Zn2HgCd2S5 (space group No. 160) was studied in PBE, where its calculated widest gap near the Fermi level equals 0.599 eV and its calculated gap between filled and empty levels equals 0.599 eV.

A sheet of BiSbSeTe2 (space group R3m) (1 layer) was studied in LDA (remark: doubtful), where its electron affinity equals 4.22 eV.